Calculated properties

rhombohedral Ti₅Al₂C₂N (No. 166), V_Al⁰, 40-atom supercell / r2SCAN meta-GGA / density of states within about 0.4 eV of the Fermi energy: 0.447 states/eV per atom
SrNi2P2 (I4/mmm), (100) surface, 11.7 Å film / r2SCAN meta-GGA / mean nearest-neighbour distance: 2.388 Å / extent of the slab's atomic coordinates along the surface normal: 9.978 Å / shortest interatomic contact: 2.154 Å
tetragonal BaIn₂Sb (No. 99), Sn_In, 1-in-16 replacement / vdW-DF / density of states within about 0.4 eV of the Fermi energy: 0.331 states/eV per atom
monoclinic ordered In₀.₁₂₅Ga₀.₈₇₅P₀.₁₂₅Sb₀.₈₇₅ (No. 8), Sn_Ga (site 6 of 7), 1-in-14 replacement / rev-vdW-DF2 / theoretical energy gap between occupied and unoccupied states: 0.000 eV
hexagonal La₃Rh₂AgIn₃ (No. 189) / PET-MAD-S 1.6 (machine-learned potential) / volume per atom: 23.8 Å3/atom
Ag8P (I4/mmm) / HSE12s / density of states within about 0.2 eV of the Fermi energy: 0.230 states/eV per atom
monoclinic ordered AlTeCl₀.₅I₀.₅ (No. 8), Ti_Al (next to 1 Cl), 1-in-12 replacement / DFT-LDA / theoretical energy gap between occupied and unoccupied states: 0.107 eV
orthorhombic MnAu₅Ni₆ (No. 25) / BEEF-vdW / density of states within about 0.4 eV of the Fermi energy: 1.183 states/eV per atom / spin polarization around the Fermi energy: -28.54 % / maximum local spin moment: 3.451 μB